- CaLa4Ru2 (P21/m): r2SCAN orbital-resolved DOS at EF for Ca 3d (eV⁻¹ per Ca atom) 0.32, orbital-resolved DOS at EF for La 5d (eV⁻¹ per La atom) 0.64, orbital-resolved DOS at EF for La 4f (eV⁻¹ per La atom) 0.053, orbital-resolved DOS at EF for Ru 4d (eV⁻¹ per Ru atom) 0.30
- HfAuSi (Cmcm): r2SCAN orbital-resolved DOS at EF for Hf 5d (eV⁻¹ per Hf atom) 0.66, orbital-resolved DOS at EF for Au 5d (eV⁻¹ per Au atom) 0.083, orbital-resolved DOS at EF for Si 3p (eV⁻¹ per Si atom) 0.14
- CaNi4Ga6 (P-6m2, hexagonal): r2SCAN orbital-resolved DOS at EF for Ca 3d (eV⁻¹ per Ca atom) 0.22, orbital-resolved DOS at EF for Ni 3d (eV⁻¹ per Ni atom) 0.42, orbital-resolved DOS at EF for Ga 4s (eV⁻¹ per Ga atom) 0.051, orbital-resolved DOS at EF for Ga 4p (eV⁻¹ per Ga atom) 0.21
- RaCrN3 (P21/m): r2SCAN orbital-resolved DOS at EF for Ra 6d (eV⁻¹ per Ra atom) 0.028, orbital-resolved DOS at EF for Cr 3d (eV⁻¹ per Cr atom) 0.24, orbital-resolved DOS at EF for N 2p (eV⁻¹ per N atom) 0.090
- YFe2Co2 (I4/mmm, tetragonal): r2SCAN orbital-resolved DOS at EF for Y 4d (eV⁻¹ per Y atom) 0.64, orbital-resolved DOS at EF for Fe 3d (eV⁻¹ per Fe atom) 0.39, orbital-resolved DOS at EF for Co 3d (eV⁻¹ per Co atom) 0.30
- Zr5Bi (P-62m): r2SCAN orbital-resolved DOS at EF for Zr 4d (eV⁻¹ per Zr atom) 1.15, orbital-resolved DOS at EF for Bi 6s (eV⁻¹ per Bi atom) 0.033, orbital-resolved DOS at EF for Bi 6p (eV⁻¹ per Bi atom) 0.25
- ScVP (P4/nmm, tetragonal): r2SCAN orbital-resolved DOS at EF for Sc 3d (eV⁻¹ per Sc atom) 0.60, orbital-resolved DOS at EF for V 3d (eV⁻¹ per V atom) 0.73, orbital-resolved DOS at EF for P 3p (eV⁻¹ per P atom) 0.042
- LiMg3Ag (Cmcm): r2SCAN orbital-resolved DOS at EF for Ag 4d (eV⁻¹ per Ag atom) 0.022
- Hf2TaZn (P4/mmm, tetragonal): r2SCAN orbital-resolved DOS at EF for Hf 5d (eV⁻¹ per Hf atom) 0.92, orbital-resolved DOS at EF for Ta 5d (eV⁻¹ per Ta atom) 1.13, orbital-resolved DOS at EF for Zn 3d (eV⁻¹ per Zn atom) 0.020
- CuAg4 (I4/mmm): r2SCAN orbital-resolved DOS at EF for Cu 3d (eV⁻¹ per Cu atom) 0.081, orbital-resolved DOS at EF for Ag 4d (eV⁻¹ per Ag atom) 0.040
- Bi2CuMnS5 (Cmc2_1, orthorhombic): r2SCAN orbital-resolved DOS at EF for Bi 6s (eV⁻¹ per Bi atom) 0.006, orbital-resolved DOS at EF for Bi 6p (eV⁻¹ per Bi atom) 0.047, orbital-resolved DOS at EF for Cu 3d (eV⁻¹ per Cu atom) 0.37, orbital-resolved DOS at EF for Mn 3d (eV⁻¹ per Mn atom) 0.38, orbital-resolved DOS at EF for S 3p (eV⁻¹ per S atom) 0.26
- NbNiCuZn (P4mm, tetragonal): r2SCAN orbital-resolved DOS at EF for Nb 4d (eV⁻¹ per Nb atom) 1.15, orbital-resolved DOS at EF for Ni 3d (eV⁻¹ per Ni atom) 0.65, orbital-resolved DOS at EF for Cu 3d (eV⁻¹ per Cu atom) 0.14, orbital-resolved DOS at EF for Zn 3d (eV⁻¹ per Zn atom) 0.010